Simulation summary

Crystal, Space group, Method, Calculated energy band gap [eV]
Zr4Mo, I4/m, DFT (PBEsol), 0.00
full-Heusler MnRh2Sb, Fm-3m, HSE06 hybrid DFT, 0.00